rock-salt lithium hydride, migration of the H vacancy, 1+ charge state by HSE06 → activation energy for one nearest-neighbor hop (2.83 Å) 0.54 eV
(010)-oriented Y3Mg2Au3In surface [Amm2], outermost layer a half layer of Mg, subsurface Au and, on the other side, outermost layer a half layer of Mg, subsurface YAuIn by r²SCAN → γ_avg 1.22 J/m^2, mean surface stress (fxx + fyy)/2 (tension positive) 1.0 N/m
2H-molybdenum sulfide selenide, N incorporated on the S sublattice, at the allowed chemical potentials that minimize its formation energy by r2SCAN+rVV10 with HSE06 band edges → formation energy at the VBM for charge state 0 1.65 eV, formation energy at the VBM for charge state -1 1.97 eV
Y3IrO6 [R-3], O self-interstitial, at the allowed chemical potentials that minimize its formation energy by r2SCAN with HSE06 band edges (remark: further charges may be stable) → formation energy with the Fermi level at midgap -0.25 eV
Sr2SnGeTe4 [P2/m], (10-1) surface, ending in SrGeTe2 over Te, from the bulk band edges by r2SCAN+rVV10 → electron affinity χ 3.01 eV
(100)-oriented Sr2Co(PO4)2 surface [P2_1/c], outermost layer O, subsurface Sr, from the bulk band edges by HSE06 → electron affinity χ 1.11 eV
m-hafnium oxide, S–Sc defect pair (S(O)–Sc(Hf)) by HSE06 (remark: the host may rearrange around S_O–Sc_Hf(+7); S_O–Sc_Hf(+7) may not be converged; a level of S_O–Sc_Hf may be missing; shallow levels aren't counted) → q_max (most positive stable charge) 7 e
(001)-oriented C12H8Cl2N4Ni surface [P2_1/c], outermost layer N, subsurface C, from the bulk band edges by r2SCAN+rVV10 → IP 6.91 eV